* Cu in Fm-3m, Cr on Cu's site at the 1/2⟨110⟩ 60° dislocation, Burgers vector 1/2⟨110⟩, line along ⟨110⟩, glide plane (111), one defect per 7.6 Å of line: DFT (PBEsol) distance between Cr and its closest neighboring atom at the core 2.48 angstrom, Löwdin charge on Cr at the dislocation core 0.08 e, Hirshfeld moment on the Cr atom at the dislocation core 3.12 μ_B, separation between the most favourable binding site and the centre of the dislocation core 3.5 angstrom, excess Voronoi volume of its most stable site in the clean dislocation core 5.9 %
* Ti in P63/mmc, Cr on Ti's site at the prismatic ⟨a⟩ edge dislocation, Burgers vector 1/3⟨11-20⟩, line along [0001], glide plane (1-100), one defect per 9.2 Å of line: DFT (PBEsol) distance between Cr and its closest neighboring atom at the core 2.33 angstrom, Löwdin charge on Cr at the dislocation core 0.03 e, separation between the most favourable binding site and the centre of the dislocation core 1.4 angstrom, excess Voronoi volume of its most stable site in the clean dislocation core -4.4 %